Computed values

compound; symmetry; case; theory; ionisation energy of the most stable surface (G₀W₀) [eV]; E_vac − E_CBM (G_0W_0) [eV]
AuBr; P42/ncm; (001) surface; band alignment in G0W0 (on r²SCAN's bands); 6.45; 3.64